DFT results

Calculations on an isolated Cd⁰–Cd⁰ atom pair (lowest electronic state found, head-on collision, by centre-of-mass energy) with scalar-relativistic r2SCAN (remark: not checked against measurements) yield a classical turning point at 1 eV of 2.350 Å, a classical turning point at 3 eV of 2.090 Å, a classical turning point at 10 eV of 1.793 Å, a classical turning point at 30 eV of 1.524 Å, a classical turning point at 100 eV of 1.235 Å and a classical turning point at 300 eV of 0.970 Å. Calculations on Ru_2 on clean rutile TiO2(110) (lowest form found, unreacted with the surface) with HSE06+D3(BJ)//r2SCAN+rVV10 (remark: the same calculation in r2SCAN+rVV10 missed its lab check; the program warned about an electronic state; depends on the slab's thickness) yield a cluster binding energy per atom vs. separated adatoms on the surface (positive = bound) of 0.65 eV, a single-atom removal energy, referenced to an isolated adatom on the surface of 1.29 eV and an Eb = (E_slab + n E_atom − E_cluster/slab)/n of 2.97 eV. With transition-state theory on ωB97M(2)//PBE0-D3(BJ), we obtain for the gas-phase reaction As(OEt)3 + NH3 → As(NH2)(OEt)2 + EtOH (remark: not checked against measurements; the barrier from the reactants' complex may be much higher) a log10 of the rate per molecule in s⁻¹ at a co-reactant partial pressure of 100 Pa and 200 °C of -9.1, a log10 of the rate per molecule in s⁻¹ at a co-reactant partial pressure of 100 Pa and 300 °C of -7.1 and a log10 of the rate per molecule in s⁻¹ at a co-reactant partial pressure of 100 Pa and 400 °C of -5.8. With r2SCAN+rVV10//PBE0-D3(BJ), we obtain for the gas-phase reaction SiHF3 → SiF2 + HF (remark: not checked against measurements) a molar enthalpy of reaction at 298 K of 314.3 kJ/mol. With r2SCAN+rVV10, we obtain for a lone C ad-atom on Ag(111) a dTS(ad–Ag), shortest, lowest-barrier hop of 2.00 Å, a saddle-point height over the outermost atom of the clean surface, lowest-energy hopping path of 0.94 Å, a Bader charge at the saddle point of the lowest-barrier hop of -0.56 e and a size of the adatom's Hirshfeld spin moment at the activated state of the easiest hop of 0.00 μB. Calculations on anatase TiO2 co-doped with 1 Er on Ti and 1 F on O sites per 8 formula units (lowest arrangement found, stress-free, space group Cm, the ideal anatase cell's axes a ≤ b) with DFT (LDA) (remark: not checked against measurements; functionals disagree on whether it's polar; the cell is polar, so this may be a frozen ferroelectric's response; includes local shifts around the defects) yield an ionic polarization calculated from formal charges of 5.4 μC cm⁻². With HISS, we obtain for the point defect W_i in wurtzite GaN [P6_3mc] (net spin 0 μB at charge +4 and 1 μB at charge +3, in a metastable form at charge +3) (remark: the carrier changes its orbital on the way; from an extrapolated curve; such barriers missed their lab check, and real ones can be far lower) a ΔEb for electron capture, q = +4 (classical, from potential energy curves along the configuration coordinate) of 0.40 eV. With PBEsol on r2SCAN geometries, we obtain for an O vacancy (3.8 Å into the amorphous SiO2 from the electrode's outer plane; nearest its centre are Si at 1.3 Å, Si at 1.3 Å and O at 2.3 Å) in a stack of Ru(0001)/amorphous SiO2/Ru(0001) with an excess of 1.1 O atoms nm⁻² (remark: atoms' shifts narrowly missed their lab check; one small model of the interface) a defect-induced Si 2p core-level binding energy shift (initial-state approximation, mean of 2 atoms at 1.3 Å from the defect centre) of -0.03 eV, a change in O 1s binding energy on introducing the defect (initial-state model, single atom, lower in value of 2 kinds of site 2.3 Å from the defect centre) of 0.06 eV, an initial-state contribution to the defect-induced O 1s binding-energy shift ΔEB of an individual atom 2.3 Å from the defect center (algebraically higher of 2 distinct shifts at that distance) of 0.14 eV, an initial-state O 1s XPS shift produced by the defect at a single atomic site 2.4 Å from its center of 0.03 eV, a defect-induced chemical shift of the oxygen 1s binding energy (initial state, one atom, 3rd highest value among 3 environments at 2.5 Å from the defect centre) of -0.07 eV and a defect-induced O 1s BE shift without final-state effects (one atom 2.5 Å from the defect center, 2nd highest signed value of the 3 site types there) of 0.00 eV. With LAK ΔSCF on r2SCAN geometries, we obtain for an O atom (neighbours In at 2.09 Å (which has 6 O), In at 2.14 Å (5 O), In at 2.17 Å (6 O), In at 2.20 Å (5 O); 3.01 Å from the defect) at an O vacancy (charge 0; the missing O was bonded to 4 In; nearest metals In at 1.6 Å, In at 1.8 Å, In at 2.2 Å, In at 2.5 Å and In at 3.6 Å) in amorphous In2O3 (remark: not checked against measurements; a learned potential made the glass) a ΔBE(O 1s) relative to the O mean in the defect-free film of -0.20 eV. Calculations on low-density a-InGaZnO4 (5.24 g/cm³) with interstitial O (Fermi level at the conduction band minimum, against ½O2) with DFT (r2SCAN) (remark: a learned potential made the glass; not checked against measurements, and a related check on crystals missed) yield a formation energy spread (1σ) over sites at charge 0 of 0.17 eV and a formation energy spread (1σ) over sites at charge -2 of 0.40 eV. With r2SCAN+rVV10, we obtain for Mo vacancy (V_Mo) in an unsupported 2H-MoS2 monolayer (remark: not checked against measurements) a formation enthalpy of the neutral defect with respect to bcc Mo of 7.51 eV, a neutral defect formation energy (Mo-rich) of 7.51 eV and a neutral defect formation energy (S-rich) of 4.73 eV. Calculations on CH3C(CH2)CCH* on mixed Ru/Si-terminated RuSi(110) (CsCl structure) with detailed balance with unit sticking on RPBE//rev-vdW-DF2 (remark: the same calculation in rev-vdW-DF2 missed its lab check on binding energies) yield a log10 k_des(200 °C) in s⁻¹ of 10.2, a log10 k_des(300 °C) in s⁻¹ of 11.9 and a log10 k_des(400 °C) in s⁻¹ of 13.1. With hybrid DFT (HSE06), we obtain for O-vacancy defect in an a-In-Ga-O film composition of In:Ga = 1:1 (atomic) (mean over 10 sites with 1 In + 2 Ga around the O site, Fermi level at the conduction band minimum, against ½O2) (remark: a learned potential made the glass; not checked against measurements) a defect formation energy, q = +2 of 2.88 eV. Calculations on an ordered monolayer of the thiol C8H18S (R-SH → RS* + ½ H2, R = octyl) on pristine (100) face of TiN (4.48 molecules per nm², 2 per cell) with rev-vdW-DF2 (remark: this kind of calculation missed its lab check) yield a coating thickness t (highest atom of the surface before coating to highest atom of the monolayer, H ignored) of 10.0 Å. Calculations on an O atom (bonded to 3 In at 2.07 to 2.12 Å) in amorphous In-Ga-Zn-O (In:Ga:Zn = 2:1:1) (defect-free, quenched sample 4) with LAK on r2SCAN geometries (remark: such values missed their lab check; a learned potential made the glass) yield an oxygen-17 quadrupolar coupling C_Q of -3.52 MHz. With DFT (r2SCAN), we obtain for an excess Mo atom in non-crystalline Zn2SiO4 (charge +4, Fermi level at mid-gap, mean over cells' lowest sites) (remark: not checked against measurements; a learned potential made the glass) a formation energy with μ_Mo = E(bulk Mo) of 0.64 eV and an E_sol (ref. free Mo atom) of -4.97 eV. With DFT (LDA), we obtain for Ca-substituted perovskite SrTiO3 (4 Ca on Sr sites per 8 formula units) (one quasi-random cell, (110) film at -2% biaxial strain, space group Pm, pseudocubic axes a ≤ b, single domain at 0 K and fixed strain) (remark: the same calculation in r2SCAN+rVV10 missed its lab check; the perovskite cell's tilts and polarity may come from its cation order; for one orientation of the dopants; the cell is polar, so this may be a frozen ferroelectric's response; r2SCAN+rVV10 missed a lab check of how strain shifts anatase's soft mode; omits the quantum motion that keeps real SrTiO3 non-polar) an electric-field-induced polarisation at 1 MV/cm along the softer of the two film-normal directions of 10.27 μC cm⁻² and an energy density ∫E dP on charging to 1 MV/cm in the softer of the two out-of-plane directions of 5.19 J/cm³. With r2SCAN on r2SCAN+rVV10 geometries, we obtain for an N atom (bonded to 2 C, and to W of the surface) of intact adsorbed 1,2,4-triazole on clean W(110) surface (coverage 0.88 per nm²) a ground-state q_Bader(N) of -1.21 e, a Bader charge on core-ionised N, counting the hole's positive charge of -1.20 e and an increase in the adsorbate's Bader electron population with the core hole (an overestimate of the charge transfer) of 0.82. Calculations on MgO in the rock-salt structure with Be occupying 5 of the 16 Mg sites in the cell (lowest arrangement found, stress-free, space group P1) with r2SCAN+rVV10 (remark: not checked against measurements; the rock-salt cell is probably only metastable) yield a Be-site ECoN of 3, a largest deviation of Be from its ideal lattice site of 1.12 Å and a largest deviation of O from its ideal lattice site of 0.27 Å. Calculations on gaseous AsHBr (name: bromohydridoarsenic) with ωB97X-D3(BJ) yield a stockholder (Hirshfeld) charge on As of 0.14 e, a stockholder (Hirshfeld) charge on H of -0.02 e, a stockholder (Hirshfeld) charge on Br of -0.12 e, a Hirshfeld spin population ρ_spin(As) of 0.86, a Hirshfeld spin population ρ_spin(H) of 0.03 and a Hirshfeld spin population ρ_spin(Br) of 0.12. Calculations on the point defect Al_Pt in Al3Pt2 [P-3m1] with LAK + defect scattering theory (remark: not checked against measurements) yield an average residual resistivity per at.% over crystal directions, dilute limit of 9.55 μΩ cm per at.%. Calculations on a Zn atom (bonded to 4 O; 3.53 Å from the defect) at an O vacancy holding one H (charge -1; as H on metal; the missing O was bonded to 2 In and 2 Zn; nearest metals Zn at 1.6 Å, In at 1.9 Å, Zn at 2.3 Å, In at 2.8 Å and Zn at 3.5 Å) in amorphous In-Ga-Zn oxide (In:Ga:Zn = 1:1:2) with DFT (r2SCAN) (remark: not checked against measurements; a learned potential made the glass; metals trap two of the electrons, and in HSE06 such forms are almost never as stable as charge +1; without the cell's charged background, about 0.2 eV higher per unit of positive charge; with the core hole its sign may differ) yield an initial-state Zn 1s core-level shift (CLS) from the mean Zn binding energy in the defect-free film of -0.14 eV and a Zn 1s binding energy shift without final-state effects, relative to the same atom in the absence of the defect of -0.07 eV. With r2SCAN+rVV10 with PBEsol's Born charges and ε∞, we obtain for MgO in the rock-salt structure with Be occupying 2 of the 16 Mg sites in the cell (one quasi-random cell, (111) film clamped to the lattice of TiN, space group P1, pseudocubic axes a ≤ b ≤ c, single domain at 0 K and fixed strain) (remark: not checked against measurements; r2SCAN+rVV10 misses the rise in permittivity seen in real (Be,Mg)O films) an effective dielectric constant perpendicular to the film plane over a ±1 MV/cm field range of 9.89, an induced out-of-plane polarisation at a field of 1 MV/cm of 0.79 μC cm⁻² and a stored energy density U (E = 1 MV/cm, out of plane) of 0.39 J/cm³. Calculations on the gas-phase electron-impact dissociative ionization Nb(NH2) + e⁻ → NH2⁺ + Nb + 2e⁻ with PBE0-D3(BJ)//ωB97X-D3(BJ) (remark: not checked against measurements) yield a thermochemical threshold Eth(0 K) of 14.89 eV.